* UPdSn (No. 194): HISS net magnetic moment μ 1.03 μB per atom